First-principles data

r2SCAN+rVV10 gives a polar Pca2_1 ZrO₂(001) slab between the Ti faces of two TiN(111) electrodes shorted together (8 cation planes thick, rock-salt TiN strained to fit the film, abrupt single-domain model, polarization counted from cubic fluorite, with 1/2 N added for each outermost cation at its top interface) (remark: not checked against measurements) an excess energy of the P↑ state over the P↓ state of -0.21 J/m² and a top-electrode voltage that equalises the energies of the two polarisation states (to first order) of 0.23 V.

r²SCAN gives CdSe (F-43m) (in tension along [110], other stresses relaxed) a Cd-Se bond length (most elongated bond of this type) under a tensile strain of 0% of 2.654 Å, a Cd-Se bond length (most elongated bond of this type) under a tensile strain of 1% of 2.659 Å, a Cd-Se bond length (most elongated bond of this type) under a tensile strain of 2.5% of 2.665 Å, a Cd-Se bond length (most elongated bond of this type) under a tensile strain of 5% of 2.678 Å, a Cd-Se bond length (most elongated bond of this type) under a tensile strain of 7.5% of 2.693 Å and a Cd-Se bond length (most elongated bond of this type) under a tensile strain of 10% of 2.710 Å.

r2SCAN on r2SCAN+rVV10 geometries gives an N atom (in C6H17N2Si; bonded to 2 C and Si, and to Si of the surface; N-C 1.50 Å, N-Si 2.06 Å, N-surface Si 1.81 Å) of reacted SiMe2(NMe2)2 (split into C6H17N2Si (on N and Si) and H (on N)) on pristine β-Si₃N₄(0001) (0.67 nm⁻² coverage) (remark: the surface is metastable, as it has a lower form; other products may be lower) a Bader charge on N in the ground state of -1.58 e, a q_Bader(N) with the core hole (hole charge included) of -1.36 e and a change in adsorbate Bader electron population from the ground state to the core-hole state (overestimates electron transfer) of 0.23.

rev-vdW-DF2 gives Ru(CO)₅* → Ru(CO)₄* + CO* on Al-terminated RuAl(100) with 6.2 CO nm⁻² preadsorbed (A = 1.61 nm²) a Ru–C distance in the transition state, breaking bond of 2.46 Å, a modulus of the imaginary harmonic frequency of the transition structure on a rigid slab of 95 cm-1, a net adsorbate charge at the transition state from Bader analysis of -2.08 e and a ZPE correction to the forward barrier of -0.03 eV.

r2SCAN+rVV10 gives a Ca atom occupying a Pb lattice site in galena (PbS) a Bader charge of the Ca atom in charge state 0 of 1.52 e.

PBE0-D3(BJ)/SMD//B3LYP-D4 predicts that the aqueous oxidation of the Si-H bond of Si(SiH₃)F₂-H (a cluster model of silicon) by H₂O₂ with HCl (3 more explicit waters, c(etchant) = 1 mol/L, etchant preassembled, oxidation in multiple steps) (remark: this method missed its lab check) has a Gibbs free energy barrier at 25 °C (largest rise from the reactants or any preceding minimum) of 89.1 kJ/mol and a log10(k_Eyring/s⁻¹) per bond at 25 °C with 1 mol/L pre-associated etchant of -2.8.

one-shot HSE06 on r2SCAN+rVV10 orbitals and geometries predicts that a free-standing ZrO₂ slab (parent phase: polar orthorhombic Pca21, orientation: (111), cation layers: 6) (polar axis c, with 1 × (OH⁻ added on the positive face and H⁺ added on the negative face), doped with 1 Ti for Zr per 46 Å² cell, dopants in the outermost cation layer at the polarization's negative face) (remark: not checked against measurements) has a solution energy relative to rutile TiO₂ and monoclinic ZrO₂ of 0.250 eV per Ti.

LC-ωPBE-D3(BJ)/SMD//B3LYP-D4 gives In(OH)₂(H₂O)–PH₂ + H2O (aqueous In–P cleavage, InP cluster model) (2 extra explicit H2O, pure water, hydrolysis reaction) (remark: this method missed its lab check; includes the metal's uptake of water; the metal may hold too few waters) a Gibbs free energy change ΔG on going from the separated reactants to the second TS (In–P scission) at 25 °C of 36.2 kJ/mol and a ΔG(separated reactants → product complex) at 25 °C of 26.9 kJ/mol.

r2SCAN ΔSCF on HSE06 geometries predicts that an Al atom (bonded to 5 O at 1.80 to 1.90 Å; 2.3 Å from the defect's centre; 0.8 Å into the amorphous Al2O3 from the interface) at an O vacancy (charge 0; at the interface) in a stack of layer of (100)-oriented o-Hf₀.₅Zr₀.₅O₂ with an amorphous Al₂O₃ underlayer (remark: atoms' shifts narrowly missed their lab check; one small model of the interface; the alloy is an ordered stand-in; the frozen core made Al's shifts 12% off in test molecules) has an Al 2p BE shift vs. the same atom without the defect of -0.08 eV.

GGA-PBEsol gives a single adatom of Ag at a step of type A (square microfacet) on Re(0001) an energy at the lower step edge relative to the terrace of -0.593 eV.

RPBE//rev-vdW-DF2 gives RhO(cod) adsorbed on Rh(100) (cod: 1,5-cyclooctadiene) (remark: the same calculation in rev-vdW-DF2 missed its lab check) an energy of formation from Rh(s), CH₄(g), H₂O(g) and H₂(g) of 9.46 eV.

r²SCAN predicts that Nb at the Σ11 (113)[1-10] symmetric tilt grain boundary in fcc Cu (one solute atom per 0.85 nm²) (remark: only its sign was checked against measurements) has a ΔW_sep per solute atom (Rice-Wang), as-cleaved solute site, negative for embrittlement of 0.83 eV and a ΔW_sep per unit area, no solute redistribution after cleavage of 0.16 J/m².

harmonic transition-state theory on optB88-vdW//rev-vdW-DF2 gives the reaction NiCl2* + H* → NiCl* + HCl* on Ni-terminated δ-Ni2Si(100) (axes b < a < c) precovered with 11.5 H per nm² (A = 1.05 nm²) (remark: the same calculation in rev-vdW-DF2 missed its lab check on clean surfaces' barriers; the layer rearranges into a higher form than its reference, and a lower one may exist; the path's real top is probably higher; only an estimate, as no saddle converged) a lg(kf/s⁻¹) at 200 °C, site-normalised, unit coverages of 7.8, a lg(kf/s⁻¹) at 300 °C, site-normalised, unit coverages of 8.7 and a lg(kf/s⁻¹) at 400 °C, site-normalised, unit coverages of 9.3.

ωB97X-D3(BJ) predicts that the transition state for the gas-phase protolysis reaction SiH₂I₂ + PH₃ → PH₂SiH₂I + HI (on the singlet surface) has a forming H–I bond length of 2.02 Å and a H–I Mayer bond order (forming bond) of 0.38.

GGA-PBEsol gives rutile TiO₂ with 2 W_Ti + 1 V_Ti per 16 f.u. (lowest-energy configuration found, zero stress, Fmm2, ideal rutile axes a ≤ b) (remark: the same calculation in r2SCAN+rVV10 missed its lab check; functionals disagree on whether it's polar; the cell is polar, so this may be a frozen ferroelectric's response; undoped rutile TiO2 comes out much too soft) an ω_soft (E ∥ a) of 45 cm-1, a soft TO mode frequency for E ∥ b of 45 cm-1, a soft-mode wavenumber along c of 49 cm-1, a soft-mode fraction of the ionic dielectric constant along a of 0.29, a ratio of the soft-mode dielectric strength to the ionic permittivity along b of 0.29 and a fractional soft-mode contribution to ε_ion along c of 0.82.

r2SCAN on r2SCAN+rVV10 geometries predicts that adsorbed atomic N on bare (110)-oriented tantalum surface (0.81 nm⁻² coverage) has a work function with the adsorbate present of 4.82 eV.

HISS predicts that oxygen vacancy in amorphous In–Ga–Zn–O (In:Ga:Zn = 2:1:2) (remark: a learned potential made the glass; not checked against measurements) has an inter-sample standard deviation of the +2/0 thermodynamic charge transition level, between the lowest-energy sites of each charge state of 0.19 eV.

RPBE on rescaled r2SCAN geometries predicts that the N-P pair (interstitial N and P on Ru's site) in Ru (P63/mmc) (96-site supercell) (remark: not checked against measurements; the interaction reaches far, so further shells and periodic images may matter; only an order of magnitude, with no vibrational entropy) has a log10 of the equilibrium association constant K = [XY]/([X][Y]) in dilute solution at 100 °C (pair and free-solute concentrations per host atom) of 14.9 and a log10 of the equilibrium association constant K = [XY]/([X][Y]) in dilute solution at 400 °C (pair and free-solute concentrations per host atom) of 8.4.

HSE06 ΔSCF on r2SCAN+rVV10 geometries gives a C atom (in CH3; bonded to 3 H, and to Si of the surface) of reacted AlMe3 (split into C2H6AlCl (with Cl from the slab, with no bond to the surface) and CH3 (on Si)) on α-cristobalite SiO2(101) with 4.9 Cl per nm² (coverage 0.61 per nm²) (remark: its lab check passed, but had no case like this; other products may be lower) a C 1s binding energy (referenced to the vacuum level of the adsorbate-free surface, calibrated to one measured line) of 289.71 eV.

r²SCAN predicts that polar orthorhombic (Pca21) ZrO₂ with N on 3.12% of the anion sites and H on 3.12% of the anion sites (shift-across path via Pbcm (O crosses the cation planes), homogeneous reversal, Zr₃₂O₆₀N₂H₂ cell, zero stress) (remark: not checked against measurements) has a polarization reversal barrier of 146.2 meV per formula unit, a total energy change on polarization reversal with the dopant configuration frozen of 12.9 meV per formula unit and a switched charge density along c divided by two (Ps) of 66.9 μC/cm².

DD-PBE0 predicts that the N-for-O substitution in amorphous Ga-Zn oxide with 2 Ga to every 1 Zn (O site with bonds to Ga (1.82, 1.95 Å) and Zn (1.98 Å) before defect formation, εF at the CBM, μ = ½E(N₂) and ½E(O₂)) (remark: a learned potential made the glass; not checked against measurements, and a related check on crystals missed; a single hole may be bound too weakly; one site in one model) has an E^f (q = 0) of 4.33 eV.

ωB97X-D3(BJ) predicts that gaseous MoH2CpCl(CO)2 has a dipole moment of 5.58 D.

LAK on r2SCAN geometries predicts that Te-site-doped ZnTe (F-43m) with 5.6×10²⁰ P atoms per cm³ (3.12% of that sublattice) (ordered doping with neutral centers, lattice parameters constrained to undoped r2SCAN+rVV10 values, excluding spin-orbit coupling) (remark: the same calculation in HSE06 missed its lab check) has a calculated change in Eg on adding as many holes to the undoped host in jellium of 0.003 eV, an increase in the optical gap ΔEg,opt (undoped host, equal hole density in jellium) of 0.293 eV, an optical effective mass for the same hole doping modelled by a uniform neutralising background instead of dopants of 0.530 mₑ and an unscreened plasma energy of the undoped host at the same hole concentration with a jellium background of 1.20 eV.

r2SCAN+rVV10 predicts that a single Ir adatom on bare ZrN(100) (remark: this method missed its lab check on barriers; the program warned about an electronic state) has an adatom migration barrier for hopping in the most favourable direction of 0.817 eV.